DFT results

pristine m-HfO2(-111), ordered monolayer of the phosphonic acid C8H19O3P (R-PO(OH)2 → RPO3H* + H*, R = octyl, H* on a surface anion) by optB88-vdW on rev-vdW-DF2 geometries (remark: this kind of calculation missed its lab check; at one density or more, a proton has passed between the heads, so the equation gives their average form; at one density or more, protons moved, so the layer isn't quite the equation's product) → coverage Γ with the lowest energy per adsorbed molecule (2.29 or 4.58) 2.29 molecules/nm²
bare Cu(111), ordered monolayer of the carboxylic acid C13H26O2 (R-COOH → RCOO* + ½ H2, R = dodecyl) by optB88-vdW on rev-vdW-DF2 geometries (remark: this kind of calculation missed its lab check) → packing density with the lowest energy per molecule among 3.64, 4.55 and 5.21 4.55 molecules/nm²